First-principles data

At the GGA-PBEsol level, substitutional W in diamond (C) (charge -1, 1 unpaired electron) (remark: rough, as its electronic state depends on the k-points; rough, as its distortion may be an artifact of one k-point; the force constants are rough; sensitive to a small gap between the defect's levels) shows a radial force constant of the shortest W–C pair of 38.1 eV/Å², a radial W–C force constant kr (2nd closest neighbouring C atom) of 36.1 eV/Å² and a W–C stretching force constant for the 3rd to 4th nearest C atoms of 32.7 eV/Å².